DFT (PBE) predicts that the (11-20) face of MgPb3 (P-6m2, #187) (7.0 Å slab) has a γ_surf of 0.34 J m-2. DFT (PBEsol) gives the (010) face of GaAlSb2 (Cm, #8) (8.2 Å slab) (remark: doubtful: it includes the strain energy of another functional's geometry) a γ_surf of 0.53 J m-2. r2SCAN meta-GGA predicts that the (110) face of RuFe2Ni (P4/mmm, #123) (4.2 Å slab) (remark: doubtful: it includes the strain energy of another functional's geometry) has a γ_surf of 2.07 J m-2. DFT (PBE) predicts that the (11-20) surface of NiAs-type PtBi (P63/mmc) (6.5 Å film) (remark: doubtful: it includes the strain energy of another functional's geometry) has a γ_surf of 0.73 J m-2. DFT (PBE) predicts that the (11-20) face of NiCuAl (P3m1, #156) (6.7 Å slab) has a γ_surf of 1.44 J m-2. DFT (PBEsol) gives the (010) surface of InGaAl2P4 (Cm) (7.9 Å film) a γ_surf of 0.84 J m-2. DFT (PBE) gives the (010) face of GaB2N2As (Cm, #8) (9.1 Å slab) (remark: doubtful: it includes the strain energy of another functional's geometry) a γ_surf of -0.84 J m-2. DFT (PBEsol) gives the (001) face of Hf3TiO8 (Immm, #71) (10.1 Å slab) a γ_surf of 1.11 J m-2. MACE-MPA-0 (machine-learned potential) gives the (0001) face of InGaO3 (R-3, #148) (18.8 Å slab) a γ_surf of 1.20 J m-2. MACE-MPA-0 (machine-learned potential) predicts that the (11-20) surface of AgCuI2 (P3m1) (6.5 Å film) has a γ_surf of -0.01 J m-2. DFT-LDA gives the (11-20) surface of B2AsSb (R3m) (7.0 Å film) a γ_surf of 1.52 J m-2. PET-MAD-S 1.6 (machine-learned potential) gives the (010) face of Mg3ZnIn2 (P-62m, #189) (19.9 Å slab) a γ_surf of 0.64 J m-2. SCAN gives the (110) face of c-BP (8.0 Å slab) (remark: doubtful: it includes the strain energy of another functional's geometry) a γ_surf of 2.15 J m-2. PET-OMAD-S (machine-learned potential) predicts that the (010) face of MgZnO2 (C2/m, #12) (4.5 Å slab) has a γ_surf of 2.01 J m-2. DFT (PBE) predicts that the (11-20) face of Sc2TaNbN4 (P-6m2, #187) (4.6 Å slab) has a γ_surf of 2.72 J m-2. WC gives the (100) surface of Mg3F2Br4 (I4/mmm) (7.7 Å film) (remark: doubtful: it includes the strain energy of another functional's geometry) a γ_surf of 0.13 J m-2.